crystal & system & functional & remark & In 1s binding energy shift in the initial-state approximation, relative to the In mean in the pristine film [eV] & ΔE_B(In 1s, initial state) with respect to the same site in the defect-free cell [eV] \\
\hline
amorphous InGaZnO4 & In atom (bonded to 5 O; 3.99 Å from the defect) at interstitial H (charge +1; as a hydroxyl; nearest metals Zn at 2.2 Å, Zn at 2.4 Å, Zn at 2.7 Å, In at 2.7 Å and In at 2.9 Å) & r2SCAN & not checked against measurements; a learned potential made the glass; without the cell's charged background, about 0.2 eV higher per unit of positive charge; with the core hole its sign may differ & -0.20 & 0.09 \\
amorphous indium gallium zinc oxide with an atomic ratio of In:Ga:Zn = 4:2:3 & In atom (bonded to 6 O; 3.80 Å from the defect) at interstitial H (charge -1; as H on metal; nearest metals Zn at 1.7 Å, Zn at 1.8 Å, In at 2.4 Å, In at 3.2 Å and Ga at 3.2 Å) & r2SCAN & not checked against measurements; a learned potential made the glass; usually not the lowest form at this charge; includes a lasting rearrangement of the glass; without the cell's charged background, about 0.2 eV higher per unit of positive charge; with the core hole its sign may differ & -0.33 & -0.12 \\